wurtzite Al0.75Sc0.25N co-doped with Zn on 2.08% of cation sites and O on 2.08% of anion sites, stress-free, single Al35Sc12ZnN47O special quasirandom structure, collective polarization reversal through the hexagonal-BN-like intermediate by DFT-LDA (remark: the same calculation in r2SCAN+rVV10 missed its lab check; real films switch at far lower fields) → intrinsic coercive field from the path's steepest slope (forward) 13.5 MV/cm, intrinsic coercive field from the path's steepest slope (backward) 13.1 MV/cm
gas-phase reaction RuOF4 + N2H4 → RuO(NH2NH)F3 + HF by ωB97M-V//ωB97X-D3(BJ) (remark: this method missed its lab check on activation energies) → activation enthalpy at 298 K (from separated reactants, singlet path) -64.9 kJ/mol
vapor-phase conversion of TaCl5 and BH3 into TaHCl4 and BH2Cl by exchange of ligands by ωB97M-V//ωB97X-D3(BJ) (remark: not checked against measurements) → reaction enthalpy at 298 K 17.5 kJ/mol, Gibbs energy of reaction at 100 °C and 1 bar 6.6 kJ/mol, Gibbs energy of reaction at 200 °C and 1 bar 3.6 kJ/mol, Gibbs energy of reaction at 300 °C and 1 bar 0.7 kJ/mol, Gibbs energy of reaction at 400 °C and 1 bar -2.2 kJ/mol
pair of neutral Tc and Tl atoms in vacuum, lowest electronic state found, classical scattering, repulsive part of the potential, vs. center-of-mass energy by scalar-relativistic CCSD(T) (remark: not checked against measurements) → momentum-transfer cross section (at 100 eV) 5.64 Å², momentum-transfer cross section (at 300 eV) 3.61 Å²
aqueous reaction with reactants H2O and S(GeH3)(GeH2OH) and products GeH2(OH)2 and SH(GeH3), pure water as a continuum only, non-dissociated solutes at 1 mol/L by ωB97M-V/SMD//B3LYP-D4 (remark: checked against only a few measurements) → Gibbs energy of reaction at 25 °C 7.0 kJ/mol, electronic energy of reaction 27.6 kJ/mol
CH4 dissociation to CH3 + H on Rh(111) with 7.9 preadsorbed CH3 per nm², cell cross-section 1.01 nm^2 by harmonic transition-state theory on optB88-vdW//rev-vdW-DF2 (remark: the same calculation in rev-vdW-DF2 missed its lab check on clean surfaces' barriers; the barrier may be too high, as the path starts above the reactants' lowest state; the layer rearranges into a higher form than its reference, and a lower one may exist; the search may have missed a lower arrangement of the layer) → log10 of the forward rate constant in s⁻¹ (200 °C) -5.4, log10 of the forward rate constant in s⁻¹ (300 °C) -2.8, log10 of the forward rate constant in s⁻¹ (400 °C) -1.0, log10 of the reaction probability per collision from the gas (300 °C, if the layer doesn't block it) -14.0
Al-Sc compound Al2Sc (space group Fd-3m), substitutional Cl impurity at the Sc site by LAK + defect scattering theory (remark: not checked against measurements) → residual resistivity in the dilute limit 30.6 μΩ cm per at.%
amorphous InGaZnO4 of low density (5.24 g/cm³), In atom (neighbours O at 2.08, 2.10, 2.12, 2.13 and 2.14 Å; nearest metal In at 3.23 Å; 4.66 Å from the defect) at an O vacancy (charge +1; the missing O was bonded to 2 In, 1 Ga and 1 Zn; nearest metals Ga at 1.8 Å, Zn at 2.3 Å, In at 2.4 Å, In at 3.1 Å and Ga at 3.7 Å) by LAK on r2SCAN geometries (remark: a learned potential made the glass; this form is never the stable one in HSE06) → net s spin on the atom (in its PAW sphere) 0.005 electrons, net p spin on the atom (in its PAW sphere) 0.002 electrons, net d spin on the atom (in its PAW sphere) 0.001 electrons